{"formula": "silicon", "case": "substitutional Tc atom, charge +1, spin 1, about Td symmetry, nucleus: Si with 3 Si at 2.36 Å and 1 Tc at 2.42 Å, 2.42 Å from the atom with the most spin, mean of 4 alike", "xc": "PBEsol on HSE06 geometries", "remark": "not fully relaxed; another electronic state than HSE06's; not a gapped ground state in this method", "Voronoi spin population of the atom [electrons]": 0.003}